According to optB88-vdW//rev-vdW-DF2, an adlayer of MoCp on Mo/N-terminated β-Mo2N(001) (slab cell with a surface area of 1.62 nm²) (remark: not checked against measurements) has a mean reaction energy per adsorbate for forming the adlayer from Mo(s), CH4(g) and H2(g), at 0.6 nm⁻² of 4.98 eV, a mean reaction energy per adsorbate for forming the adlayer from Mo(s), CH4(g) and H2(g), at 1.9 nm⁻² of 4.69 eV, a mean reaction energy per adsorbate for forming the adlayer from Mo(s), CH4(g) and H2(g), at 3.1 nm⁻² of 4.72 eV, a mean reaction energy per adsorbate for forming the adlayer from Mo(s), CH4(g) and H2(g), at 3.7 nm⁻² of 4.79 eV, a mean reaction energy per adsorbate for forming the adlayer from Mo(s), CH4(g) and H2(g), at 4.3 nm⁻² of 5.08 eV and a mean reaction energy per adsorbate for forming the adlayer from Mo(s), CH4(g) and H2(g), at 4.9 nm⁻² of 5.40 eV.
At the ωB97M(2)//PBE0-D3(BJ) level, the gas-phase reaction AlHF2 → AlHF + F (remark: not checked against measurements) shows a ΔrH(298 K) of 653.7 kJ/mol.
According to r²SCAN-D4//ωB97X-D3(BJ), the appearance of O⁺ from gaseous MoOCl(NH2) under electron impact (co-products: MoCl(NH2) + 2 e⁻) (remark: not checked against measurements; a ground state's spin is unsure) has a thermodynamic threshold (T = 0 K) of 20.31 eV.
At the optB88-vdW//rev-vdW-DF2 level, the reaction vtms* → Si(CH3)2(CHCH2)* + CH3* on Al-terminated θ-CuAl2(001) (vtms: vinyltrimethylsilane, SiC5H12) (remark: the same calculation in rev-vdW-DF2 missed its lab check) shows an activation energy from the adsorbed reactant of 1.69 eV and an ETS − E(gas-phase reactant) of 0.11 eV.
According to r2SCAN, a Zn atom (bonded to 4 O; to 5 O without the defect; 2.11 Å from the defect) at an O vacancy (charge 0; the missing O was bonded to 3 In and 1 Zn; nearest metals In at 1.8 Å, In at 2.0 Å, Zn at 2.1 Å, In at 2.6 Å and Ga at 3.3 Å) in amorphous In-Ga-Zn oxide (In:Ga:Zn = 2:1:1) (remark: not checked against measurements; a learned potential made the glass; with the core hole its sign may differ) has a Zn 1s binding energy shift without final-state effects, relative to the Zn average in the defect-free film of 0.61 eV and an initial-state Zn 1s core-level shift (CLS) from the same atom's binding energy in the pristine structure of 0.57 eV.
According to r²SCAN+rVV10, a free-standing (010) film of 6 cation layers cut from polar orthorhombic (Pca21) HfO2 (polar axis c, with 1 × (O replaced by 2 Cl) on each face per 26 Å² cell) (remark: not checked against measurements) has a cation interlayer distance d_1,2, counted from the surface and averaged over the two sides of the slab of 2.316 Å, a cation interlayer distance d_2,3, counted from the surface and averaged over the two sides of the slab of 2.691 Å and a cation interlayer distance d_3,4, counted from the surface and averaged over the two sides of the slab of 2.325 Å.
At the PBE0-D3(BJ)/SMD//B3LYP-D4 level, H2SO4-mediated Si–O bond hydrolysis in Si(OH)3–OSi(OH)3 (SiO2 cluster model) in water (associative route in 1 M pre-associated etchant with 3 extra explicit solvent waters) (remark: this method missed its lab check; in ωB97M-V/SMD it lies below a neighboring minimum, so is no barrier from that side) shows a Gibbs free energy of the first transition state (Si-O bond formation) relative to the separated reactants at 25 °C of 55.0 kJ/mol.
According to PBE0-D3(BJ), the gas-phase reaction TaF5 + H2 → TaHF4 + HF (remark: not checked against measurements; the saddle lies below the separated products) has an apparent enthalpy barrier of the single step at 298 K, relative to infinitely separated reactants of 139.9 kJ/mol and an activation entropy ΔS‡ at 298 K and 1 bar, elementary step, referenced to the isolated reactants of -109 J/(mol K).